When VGe2 (space group P6_222) is calculated with HSE, the calculated band-gap energy is 0.00 eV. When RhLuH6 (space group R-3m) is calculated with DD-RSH-CAM, the calculated band-gap energy is 1.75 eV.